{"formula": "BaRh2Cu", "sg": "R-3m", "xc": "DFT (r2SCAN)", "wavelength of the reflectance dip [nm]": 630, "reflectivity at the dip wavelength [%]": 51}
{"formula": "Mg3ZrZn4", "sg": "P4/mmm", "xc": "DFT (r2SCAN)", "real dielectric function ε_1(633 nm)": -4.9, "imaginary part of the dielectric constant at a wavelength of 633 nm": 23}
{"formula": "Ba4SiBr4", "sg": "C2/m", "xc": "r2SCAN + SOC", "hole-band spin splitting [meV]": 0.00, "valence-band spin-splitting strength α_v [eV Å]": 0.00, "spin splitting Δ_CB [meV]": 0.00, "conduction band spin splitting parameter α_c [eV Å]": 0.00}
{"formula": "KNi4(PO4)3", "sg": "Pnnm", "xc": "r2SCAN+U shifted to the HSE06 gap", "long-wavelength limit of the optical refractive index n_∞": 1.70, "electronic contribution to the dielectric constant": 2.91, "refractive index at a wavelength of 589 nm": 1.72, "birefringence Δn at long wavelengths": 0.017, "optical birefringence at 589 nm": 0.019, "Abbe value": 49}
{"formula": "ZrPdCuAl", "sg": "F-43m", "xc": "DFT (r2SCAN)", "wavelength of the reflectance dip [nm]": 420, "reflectivity at the dip wavelength [%]": 35}
{"formula": "BaAu2InSn", "sg": "I-4m2", "xc": "DFT (r2SCAN)", "remark": "metallic, and in good metals electrons carry most of the heat", "κ_el at 300 K from the Wiedemann–Franz relation [W m-1 K-1]": 30, "B/G": 2.73, "speed of longitudinal sound waves [km s⁻¹]": 3.12, "transverse speed of sound [km s⁻¹]": 1.55, "average elastic wave velocity v_m [km s⁻¹]": 1.74, "characteristic Debye temperature Θ [K]": 174, "κ_ph,min [W m-1 K-1]": 0.39}
{"formula": "Hf2Ni2Cu2InAl", "sg": "P-4m2", "xc": "DFT (r2SCAN)", "C_abs/V of a small sphere in water (400–700 nm) [μm²/μm³]": 15, "C_abs/V of a small sphere in water (700–1350 nm) [μm²/μm³]": 5.5}
{"formula": "C8H10MnN4O6", "sg": "P21/c", "xc": "r2SCAN+rVV10 shifted to the HSE06 gap", "n(589 nm) at 48° from c": 1.49, "index of refraction along b at a wavelength of 589 nm": 1.80, "index of refraction at 40° to the a-axis for a wavelength of 589 nm": 1.82}
{"formula": "C24H22Cl6N6O4Zn", "sg": "C2", "xc": "hybrid DFT (HSE06)", "computed E_gap [eV]": 5.22}
{"formula": "Ba3Sn4P6", "sg": "P21/m", "xc": "r2SCAN+rVV10", "centroid of the occupied P 3p PDOS (E_VBM = 0) [eV]": -2.09}
{"formula": "MgRh2", "sg": "P63/mmc", "xc": "DFT (r2SCAN)", "density of electronic states at ε_F [per eV per atom]": 0.65}
{"formula": "Ag2Zn(SCN)4", "sg": "C2/c", "xc": "DFT (r2SCAN)", "mean net atomic charge of Ag from Bader analysis [e]": 0.47, "mean net atomic charge of Zn from Bader analysis [e]": 1.39, "mean net atomic charge of C from Bader analysis [e]": 0.61, "mean net atomic charge of N from Bader analysis [e]": -1.41, "mean net atomic charge of S from Bader analysis [e]": 0.22}